{"compound": "Si5C3Ge2", "space_group": "I-4m2", "system": "ε_biax = +3% in the (001) plane", "method": "r2SCAN", "near-Fermi-level density of states (DOS, window half-width ≈ 0.2 eV) [states/eV per atom]": 0.061, "elastic strain energy [meV/atom]": 14.68, "⟨σ∥⟩ (tension positive) [GPa]": 5.925}
{"compound": "Ga4P", "space_group": "P-43m", "method": "PBE", "near-Fermi-level density of states (DOS, window half-width ≈ 0.2 eV) [states/eV per atom]": 0.364}
{"compound": "Sn5C3", "space_group": "P-43m", "method": "r2SCAN", "near-Fermi-level density of states (DOS, window half-width ≈ 0.2 eV) [states/eV per atom]": 0.218}
{"compound": "CoFe", "space_group": "R-3m", "system": "uniaxial [0001] strain of +1.5%", "method": "r2SCAN", "near-Fermi-level density of states (DOS, window half-width ≈ 0.2 eV) [states/eV per atom]": 0.718, "Fermi velocity averaged over the Fermi surface [10⁵ m/s]": 3.751, "spin polarisation of the electronic states near the Fermi level [%]": -64.57, "maximum atom-resolved spin moment [μ_B]": 2.763, "measured": "unstrained CoFe (Pm-3m): ordered moment 2.9 μB (for Fe)"}